According to MS-B86bl, Sn substituting for In in InGa2As3 in P1 (1 in 6) has a computed E_LUMO − E_HOMO of 0.000 eV.
According to r²SCAN, Ga_Zn (site 1 of 3) in ordered Hg0.4Zn0.6Se in Cm, #8 (1 in every 9 substituted) has a computed E_LUMO − E_HOMO of 0.000 eV.
According to HSE, Ti_Ru in B20 RuSi (1 in every 16 substituted) has a computed E_LUMO − E_HOMO of 0.000 eV.
At the SG4 level, Hf substituting for Sb in SbAlTe3 in P-1 (1 in 6) shows a computed E_LUMO − E_HOMO of 0.000 eV.